DFT results

1. Gd16MnO40Si7 (space group P1, No. 1): r2SCAN bulk elastic modulus 133 GPa
2. Nb40OOs16W8 (space group P-4m2, No. 115), without spin polarization: r2SCAN formation energy from the elements -0.3 eV/atom
3. Al7Nb6Pd16 (space group Fm-3m, No. 225): LDA shear modulus of elasticity 68 GPa, Young's modulus 184 GPa
4. Bi15CuMoO56Ti15 (space group C2, No. 5): HSE06 computed fundamental gap including spin–orbit effects 1.73 eV
5. Al5CsTe12Zn4 (space group P1, No. 1): derived from HSE06, and from the study of doping limits (r²SCAN+rVV10, against HSE06's band edges) energy difference between the n-type and p-type doping limits 1.14 eV
6. Sb8ScSe8Ta40 (space group C2, No. 5): r2SCAN mass density 12.50 g/cm^3, signed distance to the hull of all other phases (positive above) 82 meV atom⁻¹, cohesive energy 6.66 eV/atom, DOS at EF 0.59 per eV per atom
7. CaTe3 (space group P4/mmm, No. 123): r²SCAN+rVV10 shear modulus of elasticity 15 GPa, Young's modulus 42 GPa
8. BeS2Zn (space group Pca2_1, No. 29): r²SCAN, averaged at 300 K, over all directions average effective mass of holes 1.07 mₑ